Simulation summary

1. amorphous gallium-zinc oxide (1:1 Ga:Zn), O atom (bonded to 1 Ga and 2 Zn; 3.50 Å from the defect) at an O vacancy with one H 2.2 Å away (charge -1; as H on metal; the missing O was bonded to 1 Ga and 3 Zn; the metals nearest to the vacant site are Zn at 1.5 Å, Zn at 1.9 Å, Zn at 2.1 Å, Ga at 2.3 Å and Ga at 3.4 Å): r2SCAN meta-GGA (remark: not checked against measurements; a learned potential made the glass; the structure isn't a minimum in HSE06; metals trap two of the electrons; without the cell's charged background, about 0.2 eV higher per unit of positive charge; with the core hole its sign may differ) O 1s XPS binding energy shift (initial-state approximation) referenced to the mean of all O sites in the defect-free film -0.11 eV, defect-induced initial-state shift in the O 1s binding energy of the same atom 0.29 eV
2. TiAlN2 in I41/amd, I migration by the interstitial mechanism, at rest I takes a site of N and pushes that atom out, at the highest saddle for diffusion within the (001) plane, I next to 4 N and 3 Al and 4 Ti, host N displaced off the lattice sites: r2SCAN meta-GGA (remark: rough, from a coarse k-mesh) relaxation volume 40.5 Å³
3. bare rutile SnO2(110), ordered monolayer of the carboxylic acid C12H24O3 (R-COOH → RCOO* + H*, R = 11-hydroxyundecyl, H* on a surface anion), 4.66 molecules per nm², 2 per cell: BEEF-vdW on rev-vdW-DF2 geometries (remark: this kind of calculation missed its lab check; sensitive to the slab's thickness; such changes were mostly too negative; not every molecule is bonded to the surface; protons moved, so the layer isn't quite the equation's product) Φ_coated − Φ_uncoated (step in E_vac at zero band bending) -1.83 eV
4. α-quartz silica in P3221, carbon-carbon pair (C_O–C_Si), most stable geometry for each charge state: HSE06 hybrid DFT (remark: depends on the cell's size; not checked against measurements) formation energy relative to the unstrained crystal at -1.5% hydrostatic volume strain, defect charge 0 -41 meV, formation energy relative to the unstrained crystal at +1.5% hydrostatic volume strain, defect charge 0 58 meV, formation energy at -2% (001) biaxial strain relative to the unstrained crystal, q = 0 -249 meV, formation energy at +2% (001) biaxial strain relative to the unstrained crystal, q = 0 387 meV, ΔE_form (-1% strain, uniaxial stress ∥ [100], q = 0, most stable orientation) -116 meV, ΔE_form (+1% strain, uniaxial stress ∥ [100], q = 0, most stable orientation) 29 meV
5. zinc-blende SiGe in F-43m, vacancy of Ge next to a vacancy of Ge, an ordered alloy, net spin 0 μB at charge 0 and 1 μB at charge -1: r2SCAN meta-GGA (remark: the same atoms are lower as another defect; the spin is unsure; may be a broken-symmetry spin state) offset ΔQ of the potential energy curve minima for charge states 0 and -1 2.11 amu^½ Å, peak atomic displacement for the 0/-1 charge-state pair 0.25 Å
6. amorphous SiBCN with 8% H (modelled as Si28B24N54C8H10), reaction B-N + HBr → B-Br + H-N of one molecule with one B-N bond, at one 1.43 Å bond picked as typical, with the attacked B bonded to 2 N and 1 C, and the leaving N to 2 B and 1 Si at angles of 107° and 120° to the bond: transition-state theory on r2SCAN+rVV10 (remark: not checked against measurements; the glass is a bond-switching model; this glass's gap and easiest reactions may be those of defects; may be several orders of magnitude too high; the highest of 2 saddles; the attacked bond doesn't fully break; no tunnelling or back reaction) lg k at 25 °C (rate constant k in s⁻¹, reactant molecule already beside the bond) -38.6, log10(r/s⁻¹) for the per-bond rate r at 25 °C and an equilibrium gas pressure of 1 bar -38.6
7. breaking of the Ta-O bond in a cluster model of Ta2O5, TaO(OH)2-OTaO(OH)2, on reaction with HF2⁻ in the aqueous phase, 4 extra explicit H2O, [etchant] = 1 M, incoming ligand coordinates to the metal first: ωB97M-V/C-PCM//B3LYP-D4 (remark: this method missed its lab check; no saddle was found, so a constrained structure stands in for it; includes the metal's uptake of water; the metal may hold too few waters; forms with a further bridge, which can be much lower, were left out) Gibbs free energy ΔG at 25 °C of the second transition state, in which the Ta–F bond forms and hydrogen is transferred, referenced to infinitely separated reactants -165.4 kJ mol⁻¹
8. HfO2 in Pca21, Sc on Hf's site next to Si on Hf's site, in its lowest form at each charge: DD-r2SCAN (remark: the pair may not be bound; not checked against measurements) lowest principal value of the elastic dipole tensor for q = -3, EF = E_VBM (positive = expansive) 10.8 eV, elastic dipole tensor, middle principal component, q = -3, EF at VBM, positive if the defect expands the lattice 13.0 eV, largest elastic dipole eigenvalue at charge -3, Fermi energy at the valence-band maximum (positive if the lattice expands) 24.1 eV
9. amorphous indium-zinc oxide (1:5 In:Zn), In atom (bonded to 5 O; 3.11 Å from the defect) at an O vacancy (charge +2; the missing O was bonded to 1 In and 3 Zn; nearest metals Zn at 2.4 Å, Zn at 2.5 Å, Zn at 2.7 Å, Zn at 3.1 Å and In at 3.1 Å): HSE06 on r2SCAN geometries (remark: such values missed their lab check, which had only other elements; a learned potential made the glass; includes a lasting rearrangement of the glass) indium-115 quadrupolar coupling C_Q 476 MHz
10. P adlayer on the Rh(100) surface, surface cell area 1.16 nm²: rev-vdW-DF2 Φ(θ = 6.0 nm⁻²) 5.28 eV, mean Bader partial charge summed over each adsorbate, at 6.0 adsorbates per square nanometer 0.11 e, Φ(θ = 7.7 nm⁻²) 5.29 eV, mean Bader partial charge summed over each adsorbate, at 7.7 adsorbates per square nanometer 0.13 e, Φ(θ = 8.6 nm⁻²) 5.34 eV, mean Bader partial charge summed over each adsorbate, at 8.6 adsorbates per square nanometer 0.14 e
11. amorphous In-Ga oxide (In:Ga = 1:5), O atom (neighbours Ga at 1.81 Å (which has 4 O), Ga at 1.84 Å (4 O), In at 2.25 Å (6 O)), defect-free, quenched sample 8: r2SCAN ΔSCF (remark: not checked against measurements; a learned potential made the glass) O 1s binding energy relative to the average for oxygen in the defect-free film 0.02 eV
12. gaseous SnMe, name: methyltin: binary-encounter-Bethe (BEB) theory on G0W0 levels//ωB97X-D3(BJ) (remark: not checked against measurements) electron-impact ionization rate constant (Maxwellian EEDF, Te = 2 eV) 1.4e-15 m³/s, electron-impact ionization rate constant (Maxwellian EEDF, Te = 3 eV) 6.2e-15 m³/s, electron-impact ionization rate constant (Maxwellian EEDF, Te = 5 eV) 2.5e-14 m³/s, electron-impact ionization rate constant (Maxwellian EEDF, Te = 10 eV) 8.9e-14 m³/s
13. OH/H-terminated Si(100)-(2×1) (one of each per dimer, all OH on the same side of the dimer row), reaction O-H* + O-Zr(C5H5)(NMe2)2* → (O)2Zr(C5H5)(NMe2)* + HNMe2 (later ligand exchange; following O-H* + ZrCp(NMe2)3 → O-Zr(C5H5)(NMe2)2* + HNMe2; the grafted Zr is bonded to one O of the surface), 1.18 nm² supercell: r2SCAN+rVV10 (remark: its k-points omit Γ, so the gap may be too wide) pre-reaction HOMO level of the slab relative to E_vac -4.41 eV, lowest unoccupied eigenvalue of the slab prior to the step (E_vac = 0) -2.88 eV
14. aqueous reaction Si(NHSiH3)(NH2)2-NH2 + H3PO4 + H3O⁺ (Si–N cleavage, silicon nitride cluster model), 3 extra explicit H2O, [preassociated etchant] = 1 M, associative mechanism: ωB97M-V/C-PCM//B3LYP-D4 (remark: this method missed its lab check) reactant-complex free energy at 25 °C, referenced to the free reactants -35.2 kJ mol⁻¹, Gibbs energy of activation Δ‡G for TS1 measured from the isolated reactants (formation of the Si-O bond, 25 °C) -19.0 kJ mol⁻¹, free energy of intermediate 1 (adduct) at 25 °C with respect to the separated reactants -92.8 kJ mol⁻¹, relative free energy at 25 °C of the adduct formed as the second intermediate, with the sum of the isolated reactants set to zero -88.2 kJ mol⁻¹, relative free energy of TS2 at 25 °C (Si-N cleavage, separated reactants taken as zero) -63.1 kJ mol⁻¹, Gibbs free energy change from the separated reactants to the product complex at 25 °C -154.8 kJ mol⁻¹
15. individual Co ad-atom on Co(0001) whose topmost layer has one in four atoms replaced by Sb: RPBE (remark: the added element's arrangement is assumed) minimum adatom–Co distance at the TS of the lowest-barrier hop 2.17 Å, height above the topmost atom of the clean surface at the saddle point of the lowest-barrier hop 0.97 Å, Bader charge at the saddle point of the lowest-barrier hop 0.13 e, absolute Hirshfeld spin moment of the adatom at the saddle point of the easiest hop 1.86 μB
16. lone Ti ad-atom directly on InP(110), with no layer in between: rev-vdW-DF2 (remark: the same calculation in r2SCAN+rVV10 missed its lab check on barriers; the adatom is metastable, as it's lower once it enters or rearranges the surface; it lies within the top layers, so is no ordinary adatom; assumes that the spin changes freely along the path) minimum activation energy for surface diffusion by hopping 1.393 eV, hopping diffusion barrier E_hop along the next-easiest direction after the easiest 2.387 eV